Computed values

Crystal; Symmetry; Case; Theory; Remark; Substitutional energy [eV]
Zn5Pd4Sr2; No. 69; substitutional Cd on the Zn site (Cd_Zn) (site 3 of 3), 1 in 15; r2SCAN; -; 0.37
MoTa2Ti; No. 71; substitutional Sn on the Ta site (Sn_Ta), 1 in 18; HSE06; doubtful: it includes the strain energy of another functional's geometry; -0.38
CoSc; No. 221; substitutional Hf on the Sc site (Hf_Sc), 1 in 16; r2SCAN; -; -0.50
D022 Pd3Ta; -; substitutional Cd on the Ta site (Cd_Ta), 1 in 9; PET-OMat-S (machine-learned potential); -; 0.38
AlZn5Ag2; No. 139; substitutional Li on the Zn site (Li_Zn) (next to 4 Ag, 2 Al and 6 Zn), 1 in 20; PBEsol; -; -0.75
Heusler AlPd2Ti; -; substitutional Sc on the Ti site (Sc_Ti), 1 in 8; PBEsol; -; -0.84
omega-WB2; -; substitutional Ir on the W site (Ir_W), 1 in 16; LDA; doubtful: it includes the strain energy of another functional's geometry; 1.81
CuHg2GaSe4; I-42m; Na substituting for Hg, 1 in 8; MACE-MPA-0 (machine-learned potential); -; -1.47
GeS2; No. 122; substitutional Be on the Ge site (Be_Ge), 1 in 10; PBEsol; -; 1.34
In2Sc2Y3N7; No. 160; substitutional Ti on the Y site (Ti_Y) (site 1 of 3), 1 in 9; HSE06; doubtful: it includes the strain energy of another functional's geometry; 0.89
tetragonal Fe2B; No. 140; substitutional Al on the B site (Al_B), 1 in 8; MACE-MPA-0 (machine-learned potential); -; 1.92
Sc3GeS2; No. 164; substitutional Bi on the Ge site (Bi_Ge), 1 in 4; HSE06; -; 0.76
inverse Heusler CoFe2Ge; -; substitutional Si on the Ge site (Si_Ge), 1 in 8; PBEsol; -; -0.87
Ir4CoAl5; P4/mmm; Fe substituting for Co, 1 in 4; r2SCAN; doubtful; 0.60
Si2C; Cm; N substituting for C (site 1 of 4), 1 in 12; r2SCAN; -; 0.66
Au4Ti; No. 12; substitutional In on the Au site (In_Au), 1 in 24; HSE06; -; 0.79